Simulation summary

K3Ba6BiSb2O3 (C2/m) / HSE06 / energy relative to the composition-weighted average of KBa2BiO and KBa2SbO in their P4/mmm forms 0.376 meV atom⁻¹